DFT results

YAG (Al5Y3O12), Cr substituting for Y (Cr_Y) by r2SCAN -> d_min(Cr–O), q = +2 1.81 Å, Δr(Cr) from the lattice site, q = +2 0.56 Å